Computed values

1. GeSSeSn (Pmc2₁), (110) facet, 14.6 Å thick film: DFT-PBEsol valence band maximum below the vacuum level 4.82 eV
2. rock-salt tantalum(IV) carbide (Fm3̄m), neutral interstitial C, 32 atoms/cell: DFT-PBEsol electronic density of states near the Fermi level (within about 0.4 eV) 0.293 states/eV per atom